Calculated properties

When PS₂ScSe₂ (space group P1̄) (at 300 K) is calculated with r²SCAN+rVV10, the third-order anharmonic force in classically sampled thermal configurations as a percent of the harmonic force is 16, the percent of heat-carrying phonon scattering due to four-phonon processes is 8 and the percentage of lattice thermal conductivity from wave-like tunnelling is 5.
We ran r²SCAN on AlFe₃Si₂ (space group P4/mmm) and found that its percentage lattice strain Δa/a at 1% volume dilatation is 0.32 and its linear strain along c (%) per 1% increase in volume is 0.35.
We ran r²SCAN on GaInRh₄Sc₂ (space group P4/mmm) and found that its plasma energy ħω_p is 3.0 eV, its r.m.s. band velocity at the Fermi level is 0.61 ×10⁶ m/s, its density of states at the Fermi level for both spins is 0.14 per eV per atom, its EPC constant λ is 0.07, its transport e-ph coupling strength (λtr) is 0.07 and its phonon energy at which the cumulative transport electron-phonon coupling reaches half its total is 18 meV.
When YbBi2O4I (space group P4/mmm) (at 600 K) is calculated with r²SCAN, the median phonon group velocity (heat-carrying modes, κ_max direction) is 1.7 km s⁻¹ and the median relaxation time of heat-carrying phonons along the highest-κ direction is 4.2 ps.
We ran r²SCAN on Ge(PO4)F (space group Pnma) (at 600 K) and found that its median mean free path of heat carriers is 12 nm, its median speed of heat-carrying phonons is 3.6 km s⁻¹ and its median relaxation time of heat-carrying phonons is 2.6 ps.
We ran r²SCAN+SOC on Cd₂HgS₃ (space group Cc) (remark: The undoped crystal's own electrons and holes change the coefficient by 10 μV/K or more up to 10¹⁸ per cm³ at 900 K, and the second set's often at heavier doping and lower temperature too. Those values hang on the gap, and on giving electrons and holes the same relaxation time. r2SCAN usually makes a gap too narrow. HSE06 gives these bands a gap of 1.51 eV) and found that its intrinsic Seebeck coefficient at 600 K is -534 μV K⁻¹ and its intrinsic Seebeck coefficient at 900 K is -336 μV K⁻¹.
We ran HSE06+SOC on Bi₆GeTe₁₀ (space group R3̄m) and found that its a-axis electrical conductivity per relaxation time σ/τ of the undoped material at room temperature is 0.57 ×10¹⁸ per Ω m s, its a-axis electrical conductivity per relaxation time σ/τ of the undoped material at 600 K is 2.5 ×10¹⁸ per Ω m s and its a-axis electrical conductivity per relaxation time σ/τ of the undoped material at 900 K is 5.7 ×10¹⁸ per Ω m s.
When PbReO4Cl (space group Pmn21) is calculated with r²SCAN (remark: signs depend on the cell's orientation), the piezoelectric modulus d15 is 49.9 pC/N, the piezoelectric modulus d24 is 18.5 pC/N, the piezoelectric modulus d31 is 4.9 pC/N, the piezoelectric modulus d32 is -4.3 pC/N and the piezoelectric modulus d33 is 60.4 pC/N.
When holes in Ge2TeSe (space group R3m) is calculated with HSE06+SOC, the S (900 K, doping 1e+18 cm⁻³) is -88 μV K⁻¹, the S (900 K, doping 1e+19 cm⁻³) is 24 μV K⁻¹, the S (900 K, doping 1e+20 cm⁻³) is 162 μV K⁻¹ and the S (900 K, doping 1e+21 cm⁻³) is 60 μV K⁻¹.
We ran r²SCAN on strontium mononitride (space group C2/m) and found that its average self-force constant of Sr is 103 N/m and its average self-force constant of N is 214 N/m.
We ran r²SCAN+SOC on mobile holes (h⁺) in Be₂F₈K₂Pb (space group R3̄m) (remark: The holes are so heavy that they may hop rather than move in bands, which the calculation assumes) and found that its S (300 K, doping 1e+18 cm⁻³) is 786 μV K⁻¹, its S (300 K, doping 1e+19 cm⁻³) is 588 μV K⁻¹, its S (300 K, doping 1e+20 cm⁻³) is 389 μV K⁻¹ and its S (300 K, doping 1e+21 cm⁻³) is 187 μV K⁻¹.
When AgSrTe₃Y (space group Pnma) (at 300 K) is calculated with r²SCAN+rVV10, the 50% thermal conductivity accumulation frequency is 26 cm^-1 and the 90% thermal conductivity accumulation frequency is 95 cm^-1.
When CoAl2O4 (space group Fd-3m) (at 600 K) is calculated with r²SCAN+U, the 50% thermal conductivity accumulation frequency is 113 cm^-1 and the 90% thermal conductivity accumulation frequency is 334 cm^-1.
When chromium diselenide (space group P6₃/mmc) (at 300 K) is calculated with r²SCAN+rVV10, the phonon frequency at 50% of cumulative κ_lat (grain size 100 nm) is 80 cm^-1 and the phonon frequency at 90% of cumulative κ_lat (grain size 100 nm) is 127 cm^-1.
When Al2V2O7 (space group C2/c) (at 300 K) is calculated with r²SCAN+U, the phonon frequency at 50% of cumulative κ_lat (grain size 100 nm) is 118 cm^-1 and the phonon frequency at 90% of cumulative κ_lat (grain size 100 nm) is 381 cm^-1.
When CaBr2·6H2O (space group P321) is calculated with r²SCAN+rVV10, the vibrational free energy at 50 K is 197 meV/atom, the vibrational free energy at 100 K is 195 meV/atom, the vibrational free energy at 200 K is 187 meV/atom, the vibrational free energy at 298 K is 172 meV/atom, the vibrational free energy at 600 K is 101 meV/atom and the vibrational free energy at 1000 K is -35 meV/atom.
We ran r²SCAN and HSE06 on AgCuF₆ (space group P312) and found that its elastic constant C11 is 104 GPa, its elastic constant C12 is 46.7 GPa, its elastic constant C13 is 63.1 GPa, its elastic constant C33 is 134 GPa, its elastic constant C44 is 60.6 GPa and its elastic constant C15 is 11.8 GPa.
We ran r²SCAN on sodium disilicate (space group P2₁/c) (at 300 K) and found that its κL along a is 4.4 W/(m·K), its κ_lat (b axis) is 5.1 W/(m·K) and its lattice thermal conductivity along the c axis is 2.2 W/(m·K).
When CuTe₂Y (space group P3m1) (at 300 K) is calculated with r²SCAN+rVV10, the phonon frequency at 50% of cumulative κ_lat (grain size 100 nm) is 47 cm^-1 and the phonon frequency at 90% of cumulative κ_lat (grain size 100 nm) is 93 cm^-1.
We ran r²SCAN on AuO₂Sc (space group R3̄m) and found that its root-mean-square displacement of Au along one axis at 298 K is 0.091 Å, its root-mean-square displacement of Sc along one axis at 298 K is 0.082 Å and its root-mean-square displacement of O along one axis at 298 K is 0.079 Å.
We ran r²SCAN+rVV10 on CrSe₃Sn (space group P2₁/m) (at 300 K) and found that its phonon frequency at 50% of cumulative κ_lat (grain size 100 nm) is 49 cm^-1 and its phonon frequency at 90% of cumulative κ_lat (grain size 100 nm) is 113 cm^-1.
When AlC₃Hf₄ (space group P6₃/mmc) is calculated with r²SCAN, the root-mean-square displacement of Hf along one axis at 0 K is 0.026 Å, the root-mean-square displacement of Al along one axis at 0 K is 0.060 Å and the root-mean-square displacement of C along one axis at 0 K is 0.050 Å.
When CoInO₅Sr₂ (space group Cmc2₁) is calculated with r²SCAN+U, the upper limit of the phonon spectrum is 707 cm^-1, the highest longitudinal-optic mode frequency at the Brillouin zone centre is 707 cm^-1, the phonon band centre is 286 cm^-1, the Debye temperature θD from the average phonon frequency is 548 K, the max. phononic bandgap width is 61 cm^-1 and the E_ZPE is 53.1 meV/atom.
When Tl9GdTe6 (space group I4/m) is calculated with r²SCAN+rVV10 and PBEsol, the frequency of the most intense IR-active phonon is 51 cm^-1, the highest infrared intensity among the vibrational modes is 829 km/mol, the total IR intensity is 3738 km/mol and the highest polar LO phonon frequency is 124 cm^-1.